{"compound": "GaHfIr₂", "space_group": "I4/mmm", "system": "-2.4% biaxial strain parallel to (001)", "method": "PET-OMat-S (machine-learned potential)", "E_strained − E_unstrained [meV/atom]": 16.31, "average in-plane normal stress (+ tensile, − compressive) [GPa]": -7.116}
{"compound": "ferroelectric LN", "system": "under +1.2% shear between [0001] and [1-100]", "method": "MACE-MPA-0 (machine-learned potential)", "E_strained − E_unstrained [meV/atom]": 0.165, "shear stress σ_s [GPa]": 0.396}
{"compound": "ZnSe (zinc(II) selenide)", "system": "[110] axis strained uniaxially by +2.25%", "method": "CHGNet 0.3.0 (machine-learned potential)", "E_strained − E_unstrained [meV/atom]": 1.418, "uniaxial normal stress (compression negative) [GPa]": 0.780}
{"compound": "ordered Rb₀.₅K₁.₅NaAs", "space_group": "P3m1", "system": "[11-20] axis strained uniaxially by -2%", "method": "PBEsol", "E_strained − E_unstrained [meV/atom]": 1.205, "uniaxial normal stress (compression negative) [GPa]": -0.598}
{"compound": "Al₅As₆In₂Sb", "space_group": "R3m", "system": "-0.75% biaxial strain parallel to (0001)", "method": "MACE-MPA-0+D3(BJ) (machine-learned potential)", "E_strained − E_unstrained [meV/atom]": 1.165, "average in-plane normal stress (+ tensile, − compressive) [GPa]": -1.010}
{"compound": "GaAs (gallium(III) arsenide)", "system": "[111] axis strained uniaxially by +1.2%", "method": "LDA", "E_strained − E_unstrained [meV/atom]": 1.346, "uniaxial normal stress (compression negative) [GPa]": 1.593}
{"compound": "orthorhombic beryllium silicon nitride", "system": "+1.6% biaxial strain parallel to (001)", "method": "PET-OMat-S (machine-learned potential)", "E_strained − E_unstrained [meV/atom]": 7.743, "average in-plane normal stress (+ tensile, − compressive) [GPa]": 8.807}
{"compound": "B5PAsSb3", "space_group": "R3m", "system": "-0.75% biaxial strain in the (10-10) plane", "method": "r2SCAN", "E_strained − E_unstrained [meV/atom]": 1.700, "average in-plane normal stress (+ tensile, − compressive) [GPa]": -2.314}
{"compound": "ordered CaS₀.₂₅Se₀.₇₅", "space_group": "Cmmm", "system": "-1.2% biaxial strain parallel to (001)", "method": "r2SCAN", "E_strained − E_unstrained [meV/atom]": 2.640, "average in-plane normal stress (+ tensile, − compressive) [GPa]": -1.421}
{"compound": "ordered Ba₀.₅Sr₀.₅AgP", "space_group": "P-3m1", "system": "-2.4% biaxial strain parallel to (0001)", "method": "PBEsol+SOC", "E_strained − E_unstrained [meV/atom]": 13.40, "average in-plane normal stress (+ tensile, − compressive) [GPa]": -3.768}
{"compound": "ordered Mg₀.₇₅Zn₀.₂₅O", "space_group": "Pm-3m", "system": "+2% biaxial strain parallel to (001)", "method": "N12", "E_strained − E_unstrained [meV/atom]": 6.132, "average in-plane normal stress (+ tensile, − compressive) [GPa]": 5.434}
{"compound": "chalcopyrite AgGaS2", "space_group": "I-42d", "system": "-3% biaxial strain in the (001) plane", "method": "optB88-vdW", "E_strained − E_unstrained [meV/atom]": 7.148, "average in-plane normal stress (+ tensile, − compressive) [GPa]": -1.756}
{"compound": "HfO₆PtSr₂", "space_group": "C2/m", "system": "-1.5% biaxial strain parallel to (001)", "method": "SevenNet-l3i5 (machine-learned potential)", "E_strained − E_unstrained [meV/atom]": 4.286, "average in-plane normal stress (+ tensile, − compressive) [GPa]": -3.466}
{"compound": "H₅KNa₂Zn", "space_group": "Immm", "system": "biaxially strained by -1.5% in the (001) plane, cell otherwise fixed", "method": "r2SCAN", "E_strained − E_unstrained [meV/atom]": 1.483, "average in-plane normal stress (+ tensile, − compressive) [GPa]": -1.278}
{"compound": "Cd₃S₂Te₄Zn₃", "space_group": "P3m1", "system": "under +2.25% shear between [1-100] and [0001]", "method": "Stillinger-Weber (force field)", "E_strained − E_unstrained [meV/atom]": 1.032, "shear stress σ_s [GPa]": 0.532}
{"compound": "rhombohedral LAO", "system": "under +2.25% shear between [1-100] and [11-20]", "method": "PBEsol", "E_strained − E_unstrained [meV/atom]": 1.459, "shear stress σ_s [GPa]": 2.322}